| formula | method | minimum coincidence cell area A_min on Si(001) (misfit ≤ 2%) [Å²] | strain ε at the optimal simple lattice match with Si(001) [%] |
|---|---|---|---|
| calcite-type AlBO3 | r2SCAN meta-GGA | 119 | 12.1 |